First-principles data

Fe2Pt8CoNi5 (space group I-42m, #121)
functional: EAM (force field)
arithmetic mean of the Voigt and Reuss shear moduli: 58.19 GPa
Hill-averaged Young's modulus: 159.8 GPa
highest phonon frequency at q = 0 for the cell used in the calculation: 257.1 cm^-1
mixing energy relative to FePt4Ni3 and FePt4Co3 in the P-4m2 structure: 0.711 meV atom⁻¹
ν (Hill average): 0.373
polycrystalline longitudinal sound velocity: 4.171 km/s

Ga6PN2As3 (space group P31m, #157)
functional: DFT (PBE)
ΔH_f: -0.17 eV per atom